DFT-HSE06 run on Ca2CuFeO3S(100) slab (P4/nmm), 3.7 Å slab finished: maximum local spin moment = 3.830 μ_B
MACE-MPA-0 (machine-learned potential) run on perovskite LuGaO3(001) slab (Pnma), 10.3 Å slab finished: surface energy = 1.41 J m-2
optB88-vdW run on Pd3Cu2(110) slab (P4/mmm), 7.7 Å slab (remark: doubtful) finished: N(E) within ~0.2 eV of E_F = 1.033 states/eV per atom
mBEEF run on Sc2VAsO8 (I-4m2) finished: mean atomic volume = 11.9 Å³ per atom
DFT-r2SCAN run on Ga2B2P3Sb (P1) finished: a-axis lattice constant = 3.639 Å, lattice parameter b = 8.296 Å, unit cell dimension c = 9.598 Å
DFT-r2SCAN run on CoPdNi2 (P-6m2), iron-on-palladium substitution, substituted fraction x = 1/9 finished: N(E) within ~0.4 eV of E_F = 1.004 states/eV per atom, degree of spin polarisation around E_F = -69.40 %, maximum local spin moment = 3.363 μ_B
r²SCAN+SOC run on MgHg2Zn2Te5(11-20) slab (R3m), 8.9 Å slab (remark: doubtful: it includes the strain energy of another functional's geometry) finished: surface energy = 0.23 J m-2
DFT-PBEsol run on ZrCo4P2(001) slab (P42/mnm), 3.5 Å slab finished: electron work function = 4.50 eV
TM run on PtPd5 (C2/m), (010) surface, 4.1 Å film finished: N(E) within ~0.2 eV of E_F = 2.728 states/eV per atom
DFT (LDA) run on BaMnAl3 (Pm-3m), neutral Al vacancy, 40-atom cell finished: N(E) within ~0.4 eV of E_F = 0.529 states/eV per atom, degree of spin polarisation around E_F = -7.37 %
DFT-r2SCAN run on CdHg3ZnS5 (Cm) finished: a-axis lattice constant = 7.093 Å, lattice parameter b = 4.094 Å, unit cell dimension c = 17.07 Å
DFT-r2SCAN run on Li2MgSi (F-43m), neutral antisite magnesium on the lithium sublattice (next to 4 Li and 4 Si), 64-atom supercell finished: average nearest-neighbor outward relaxation at the defect site = 0.052 Å, displacement d_max of the most displaced host atom = 0.119 Å
DFT-HSE06 run on La2PdAs2 (P63/mmc), neutral antisite arsenic on the palladium sublattice, 30-atom supercell, referenced to the pure elements (remark: doubtful: it includes the strain energy of another functional's geometry) finished: ΔE_f = 1.87 eV
DFT-HSE06 run on MgPtIn4 (I4/mcm) (remark: doubtful: it includes the strain energy of another functional's geometry) finished: heat of formation = -0.38 eV per atom
DFT-r2SCAN run on PtAs (P-3m1), nickel-on-platinum substitution, substituted fraction x = 1/18 finished: N(E) within ~0.4 eV of E_F = 0.390 states/eV per atom
r²SCAN+D3(BJ)-ATM run on Na3AuO2 (P42/mnm), (100) surface, 4.8 Å film finished: surface energy = 0.67 J m-2
DFT-PBEsol run on SrMnRhGe2 (I-4m2), (100) surface, 4.1 Å film finished: magnetic moment = 0.72 μB per atom
PET-OMAD-S (machine-learned potential) run on SnGe4C(010) slab (Cm), 7.6 Å slab finished: surface energy = 0.83 J m-2
optB86b-vdW run on CsNa2Bi (P-3m1), Se substituting for Bi, 1 in 8 finished: calculated HOMO-LUMO gap = 0.000 eV
SevenNet-0 (machine-learned potential) run on Sr3Zn8Ga3 (P-1), neutral zinc vacancy (6-fold site), 28-atom supercell, referenced to the pure elements finished: ΔE_f = 0.57 eV
DFT (LDA) run on ZrTeS4 (P2/m), nanosheet, 2-layer finished: IP = 6.14 eV
DFT-r2SCAN run on Pd2Zn3 (R-3m), Ga substituting for Zn (next to 6 Pd and 8 Zn), 1 in 21 finished: substitutional energy = -0.22 eV
PET-OMAD-S (machine-learned potential) run on Pd2Ge3 (Pnma) finished: heat of formation = -0.37 eV per atom
DFT-HSE06 run on CuZn2Al (Pmmn) finished: calculated bandgap = 0.00 eV